Simulation summary

Calculations on Ir2Rh (No. 71) with PBEsol (remark: without LO-TO splitting) yield a top optical phonon of 198 cm-1. With PET-OMat-S (machine-learned potential), we obtain for MoRh3Al2 (No. 123) a volume of 13.9 Å³/atom. With PET-OMat-S (machine-learned potential), we obtain for CdSiPBi (No. 24) (+2.4% [010] uniaxial strain) an energy relative to the unstrained cell of 1.980 meV/atom and a uniaxial stress, positive in tension of 0.988 GPa. Calculations on Ni5Pd (No. 155) with SevenNet-l3i5 (machine-learned potential) yield a volume of 11.7 Å³/atom. With rev-vdW-DF2, we obtain for AgAu2TeSe3I (Cm) (+3% uniaxial strain along [001]) (remark: doubtful: it relaxed to a cell whose proportions differ from the given one's by over 8%) an energy relative to the unstrained cell of 0.148 meV/atom and a uniaxial stress, positive in tension of 0.082 GPa. With WC, we obtain for Pb4S2SeTe (No. 99) (+3% [100] uniaxial strain) (remark: doubtful: the gap is so narrow that the bands may be crossed or inverted) a calculated smallest direct gap of 0.587 eV. With PET-MAD-S 1.6 (machine-learned potential), we obtain for Nb2ZnGa5 (No. 65) a bulk modulus of 114 GPa. When PtS (tetragonal, B17, P42/mmc) is measured, the band gap is 0.64 eV (polycrystal, thermal gap, p-type). With HSE06, we obtain for PtS (P42/m) (-4.5% uniaxial strain along [110]) a calculated smallest direct gap of 1.185 eV.